Calculated properties

[r2SCAN+D3(BJ)-ATM] monoclinic Ba3 O6 W1 (space group C2/m, No. 12): m_h* (harmonic average over directions) = 1.879 mₑ
[r2SCAN+D3(BJ)] trigonal Hf2 S3 Se3 Zr1 (space group P3m1, No. 156): m_h* (harmonic average over directions) = 0.318 mₑ
[DFT-r2SCAN] orthorhombic Cd2 S1 Se2 Te1 Zn2 (space group Amm2, No. 38): m_h* (harmonic average over directions) = 0.260 mₑ, maximum phonon frequency at Γ (simulation cell) = 268.6 cm-1, formation energy referenced to the Amm2 phases of Cd2Zn2STe3 and Cd2Zn2SSe3 = 14.87 meV atom⁻¹
[DFT-PBEsol] cubic Li1 Ru1 Sb1 Ti1 (space group F-43m, No. 216): m_h* (harmonic average over directions) = 0.810 mₑ, isotropic shear modulus μ (Hill approximation) = 69.64 GPa, VRH Young's modulus = 181.2 GPa, C11 = 214.6 GPa, C12 = 120.6 GPa
[DFT-PBEsol] Ba2ZrGeO6 (space group P4/mmm) (remark: doubtful): m_h* (harmonic average over directions) = 1.186 mₑ
[DFT (LDA)] monoclinic Ga1 K1 S1 Se1 (space group C2/m, No. 12) (remark: doubtful): m_h* (harmonic average over directions) = 0.453 mₑ
[TM] Rb2HfF4Cl2 (space group C2/m) (remark: doubtful): m_h* (harmonic average over directions) = 3.620 mₑ
[DFT-r2SCAN] LiAgGa2S4 (space group I-4) (remark: doubtful): m_h* (harmonic average over directions) = 1.794 mₑ
[DFT (LDA)] monoclinic Bi1 F4 S4 Sb3 (space group Pm, No. 6) (remark: doubtful): m_h* (harmonic average over directions) = 1.149 mₑ
[r2SCAN+rVV10] trigonal Ca1 Li2 Se2 (space group P-3m1, No. 164): m_h* (harmonic average over directions) = 0.536 mₑ
[r2SCAN+D3(BJ)-ATM] monoclinic Bi1 Cs1 Li1 Rb1 (space group P2_1/m, No. 11) (remark: doubtful): m_h* (harmonic average over directions) = 2.107 mₑ
[MGGAC] rhombohedral Be1 Cd1 S4 Zn2 (space group R3m, No. 160): m_h* (harmonic average over directions) = 0.645 mₑ
[DFT-PBEsol] tetragonal Cd2 Pb1 S2 Te1 (space group I-4m2, No. 119) (remark: doubtful): m_h* (harmonic average over directions) = 1.057 mₑ
[DFT (LDA)] trigonal ordered AlAs0.25Sb0.75 (space group P3m1, No. 156): m_h* (harmonic average over directions) = 0.231 mₑ, isotropic shear modulus μ (Hill approximation) = 33.05 GPa, VRH Young's modulus = 83.67 GPa, C11 = 107.8 GPa, C12 = 39.18 GPa
[DFT-r2SCAN] Fr4ZnP2 (space group R-3m): m_h* (harmonic average over directions) = 1.052 mₑ
[vdW-DF2] orthorhombic Cu1 Sb1 Te2 (space group Pnma, No. 62): m_h* (harmonic average over directions) = 0.730 mₑ
[GAM] cubic Al1 O6 Pb2 Ta1 (space group Fm-3m, No. 225): m_h* (harmonic average over directions) = 0.503 mₑ, isotropic shear modulus μ (Hill approximation) = 78.64 GPa, VRH Young's modulus = 203.0 GPa, C11 = 226.3 GPa, C12 = 129.3 GPa
[HISS+SOC] tetragonal Ag2 As1 Li1 Te4 (space group I-4, No. 82): m_h* (harmonic average over directions) = 0.223 mₑ
[DFT-r2SCAN] monoclinic C1 N2 Rb2 (space group C2/m, No. 12) (remark: doubtful): m_h* (harmonic average over directions) = 2.655 mₑ
[r2SCAN+D3(BJ)] monoclinic Bi1 Sb3 Se4 Te2 (space group Cm, No. 8): m_h* (harmonic average over directions) = 0.602 mₑ, maximum phonon frequency at Γ (simulation cell) = 188.6 cm-1, formation energy referenced to the R3m phases of Sb2Se2Te and Bi2Se2Te = 8.149 meV atom⁻¹
[rev-vdW-DF2] monoclinic Mo2 Se1 Te7 W2 (space group Pm, No. 6): m_h* (harmonic average over directions) = 1.358 mₑ, formation energy referenced to the P-6m2 phases of WMoSe4 and WMoTe4 = 15.84 meV atom⁻¹
[DFT-PBEsol] trigonal Hf2 Li1 N3 (space group P-3m1, No. 164): m_h* (harmonic average over directions) = 0.737 mₑ, isotropic shear modulus μ (Hill approximation) = 93.63 GPa, VRH Young's modulus = 232.4 GPa, C11 = 434.7 GPa, C12 = 111.8 GPa
[PBEsol+D4+SOC] RbK4CuSb2 (space group R-3m): m_h* (harmonic average over directions) = 0.755 mₑ, isotropic shear modulus μ (Hill approximation) = 5.68 GPa, VRH Young's modulus = 15.40 GPa, C11 = 34.75 GPa, C12 = 12.82 GPa
[DFT-r2SCAN] monoclinic Al1 K1 S2 (space group C2/c, No. 15) (remark: doubtful): m_h* (harmonic average over directions) = 2.368 mₑ
[vdW-DF2] B2NP (space group P-4m2): m_h* (harmonic average over directions) = 0.376 mₑ, isotropic shear modulus μ (Hill approximation) = 189.3 GPa, VRH Young's modulus = 435.0 GPa, C11 = 474.0 GPa, C12 = 46.61 GPa
[DFT-PBEsol] monoclinic Ba1 I6 K2 Sr1 (space group C2/m, No. 12): m_h* (harmonic average over directions) = 1.116 mₑ, isotropic shear modulus μ (Hill approximation) = 5.05 GPa, VRH Young's modulus = 13.45 GPa, maximum phonon frequency at Γ (simulation cell) = 132.7 cm-1, formation energy referenced to the Cmcm phases of KSrI3 and KBaI3 = 0.350 meV atom⁻¹, Poisson's ratio from the Hill-averaged bulk and shear moduli = 0.332
[DFT-PBEsol] rhombohedral As1 Cs1 S2 (space group R-3m, No. 166): m_h* (harmonic average over directions) = 0.533 mₑ, isotropic shear modulus μ (Hill approximation) = 29.91 GPa, VRH Young's modulus = 74.28 GPa, C11 = 87.55 GPa, C12 = 18.25 GPa
[DFT-PBEsol] LaBiO4 (space group C2/c) (remark: doubtful): m_h* (harmonic average over directions) = 2.220 mₑ
[M06-SX] rhombohedral Ag2 Br2 K1 Li2 N1 (space group R-3m, No. 166): m_h* (harmonic average over directions) = 1.351 mₑ
[DFT-PBEsol] tetragonal Cs2 Hg1 Se4 Sn1 (space group I-4, No. 82): m_h* (harmonic average over directions) = 0.632 mₑ, C11 = 41.14 GPa, C12 = 23.94 GPa, C13 = 12.78 GPa, C33 = 19.21 GPa
[DFT-r2SCAN] rhombohedral Be1 Cd3 Te5 Zn1 (space group R3m, No. 160): m_h* (harmonic average over directions) = 0.276 mₑ
[rVV10] triclinic As1 S2 Te1 (space group P1, No. 1) (remark: doubtful): m_h* (harmonic average over directions) = 0.363 mₑ